DFT results

Crystal & Symmetry & Theory & Result \\
\hline
rhombohedral CsPoF$_6$ & R-3m & DFT (r2SCAN) & electron DOS effective mass 4.6 m₀; effective DOS N$_c$ (T = 300 K) 2.5e+20 per cm³; gap to the next-higher conduction band in the same spin channel 0.03 eV; hole effective mass 45 m₀; density of states effective mass of holes 26 m₀; valence band effective density of states N$_v$ at room temperature 3.3e+21 per cm³ \\
triclinic Rb$_6$CrF$_{12}$ & P-1 & DFT (r2SCAN) & electron DOS effective mass 11 m₀; effective DOS N$_c$ (T = 300 K) 9.3e+20 per cm³; gap to the next-higher conduction band in the same spin channel 0.05 eV; energy separation to the opposite-spin conduction band minimum 1.38 eV \\
monoclinic Ca$_3$NS & C2/c & DFT (r2SCAN) & electron DOS effective mass 2.2 m₀; effective DOS N$_c$ (T = 300 K) 7.9e+19 per cm³; gap to the next-higher conduction band in the same spin channel 0.18 eV; hole effective mass 7.1 m₀; density of states effective mass of holes 6.3 m₀; valence band effective density of states N$_v$ at room temperature 4e+20 per cm³ \\
triclinic Li$_3$Cr$_2$O$_5$ & P-1 & r2SCAN+U & electron DOS effective mass 23 m₀; effective DOS N$_c$ (T = 300 K) 2.8e+21 per cm³; gap to the next-higher conduction band in the same spin channel 0.00 eV; hole effective mass 5.4 m₀; density of states effective mass of holes 5.2 m₀; valence band effective density of states N$_v$ at room temperature 3e+20 per cm³ \\
triclinic La$_6$RhBr$_{10}$ & P-1 & r2SCAN+rVV10 & electron DOS effective mass 7.7 m₀; effective DOS N$_c$ (T = 300 K) 5.4e+20 per cm³; gap to the next-higher conduction band in the same spin channel 0.05 eV; hole effective mass 1.8 m₀; density of states effective mass of holes 1.6 m₀; valence band effective density of states N$_v$ at room temperature 5.3e+19 per cm³ \\
trigonal Fr$_2$BiF$_6$ & P-3m1 & DFT (r2SCAN) & electron DOS effective mass 5.1 m₀; effective DOS N$_c$ (T = 300 K) 2.9e+20 per cm³; gap to the next-higher conduction band in the same spin channel 5.00 eV; density of states effective mass of holes 15 m₀; valence band effective density of states N$_v$ at room temperature 1.4e+21 per cm³ \\
KNiCoF6 & C2 & r2SCAN+U & electron DOS effective mass 28 m₀; effective DOS N$_c$ (T = 300 K) 3.8e+21 per cm³; gap to the next-higher conduction band in the same spin channel 0.17 eV; density of states effective mass of holes 26 m₀; valence band effective density of states N$_v$ at room temperature 3.4e+21 per cm³; E(VB) − E(VB−1) in the spin channel of the valence-band maximum 0.05 eV \\
potassium lithium bismuth fluoride KLiBiF6 & No. 163 & DFT (r2SCAN) & electron DOS effective mass 6.3 m₀; effective DOS N$_c$ (T = 300 K) 4e+20 per cm³; hole effective mass 13 m₀ \\